First-principles data

HfSSe (C2/m), at p = 3 GPa | PBE+D3(BJ) | maximum distance from Hf to its first-shell neighbors: 2.641 Å | volumetric strain: -6.706 %
VTiHf3N5 (Imm2), uniaxial strain ε = +2% along [010] | GGA-PBE (remark: doubtful) | maximum distance from Hf to its first-shell neighbors: 2.256 Å | average transverse strain: -0.380 %
ZrHfO4 (P21/m), -0.5% (010) biaxial strain | GGA-PBE | maximum distance from Hf to its first-shell neighbors: 2.070 Å | relative change in the (010) interplanar spacing: 0.396 %
Zr3HfS2Se6 (Pm), uniaxial strain ε = -1.5% along [010] | PBE+D3(BJ) | maximum distance from Hf to its first-shell neighbors: 2.674 Å | average transverse strain: 0.242 %
KBiHf2O6 (Pmm2), +1.5% uniaxial strain along [010] | r²SCAN | maximum distance from Hf to its first-shell neighbors: 2.202 Å | average transverse strain: -0.389 %
Sn2HfSiO8 (Pmmm), -2% (001) biaxial strain | r²SCAN | maximum distance from Hf to its first-shell neighbors: 2.019 Å | relative change in the (001) interplanar spacing: 0.687 %
Pb3HfNb2O9 (Cmmm), -2.4% biaxial strain in the (001) plane | r²SCAN | maximum distance from Hf to its first-shell neighbors: 2.072 Å | relative change in the (001) interplanar spacing: 1.641 %
ZrTa2HfSi4 (Pmm2), +1% (001) biaxial strain | r²SCAN | maximum distance from Hf to its first-shell neighbors: 3.071 Å | relative change in the (001) interplanar spacing: -1.348 %
HfSnSi2O8 (Imm2), +0.8% (001) biaxial strain | r²SCAN | maximum distance from Hf to its first-shell neighbors: 2.059 Å | relative change in the (001) interplanar spacing: -0.417 %
TiHfO4 (C2/m), -2.4% (001) biaxial strain | GGA-PBEsol | maximum distance from Hf to its first-shell neighbors: 2.156 Å | relative change in the (001) interplanar spacing: 2.632 %
HfTi3Si4 (Pmmm) | r²SCAN | maximum distance from Hf to its first-shell neighbors: 2.934 Å
Ti2WHfSi4 (Pm), -1.5% (001) biaxial strain | GGA-PBEsol | maximum distance from Hf to its first-shell neighbors: 2.783 Å | relative change in the (001) interplanar spacing: 1.543 %
Hf6CN3 (Pm), -1.5% biaxial strain in the (100) plane | r²SCAN | maximum distance from Hf to its first-shell neighbors: 2.296 Å | relative change in the (100) interplanar spacing: 0.691 %
TiHfN2 (Pmmn), at p = 1.5 GPa | GGA-PBE | maximum distance from Hf to its first-shell neighbors: 2.234 Å | volumetric strain: -0.568 %
Hf2P3I3 (Pm), +1.6% (001) biaxial strain | PBE+D3(BJ) | maximum distance from Hf to its first-shell neighbors: 2.573 Å | relative change in the (001) interplanar spacing: -1.319 %
Ti2ZrHfO8 (Pm), -0.8% (001) biaxial strain | GGA-PBE | maximum distance from Hf to its first-shell neighbors: 2.108 Å | relative change in the (001) interplanar spacing: 1.305 %
Sn3HfO8 (Pmmm) | GGA-PBE | maximum distance from Hf to its first-shell neighbors: 2.098 Å
ZrHfN2O (Cm), +1.5% (010) biaxial strain | r²SCAN | maximum distance from Hf to its first-shell neighbors: 2.368 Å | relative change in the (010) interplanar spacing: -0.961 %
Hf2ZrTiN4 (Cm), -1.5% biaxial strain in the (010) plane | GGA-PBEsol | maximum distance from Hf to its first-shell neighbors: 2.238 Å | relative change in the (010) interplanar spacing: 1.074 %
HfNbTi2Si4 (Pmmm), +1.5% biaxial strain in the (100) plane | GGA-PBEsol | maximum distance from Hf to its first-shell neighbors: 3.005 Å | relative change in the (100) interplanar spacing: -1.367 %
Hf4ZrN5 (Immm), +0.5% biaxial strain in the (001) plane | r²SCAN | maximum distance from Hf to its first-shell neighbors: 2.276 Å | relative change in the (001) interplanar spacing: -0.377 %
HfWO5 (Pmn21), +1% biaxial strain in the (010) plane | GGA-PBE | maximum distance from Hf to its first-shell neighbors: 2.179 Å | relative change in the (010) interplanar spacing: -0.504 %
HfSiO4 (Cmmm), uniaxial strain ε = -0.75% along [001] | GGA-PBE | maximum distance from Hf to its first-shell neighbors: 2.111 Å | average transverse strain: 0.222 %
ZrHf3N2 (Amm2) | GGA-PBE | maximum distance from Hf to its first-shell neighbors: 2.251 Å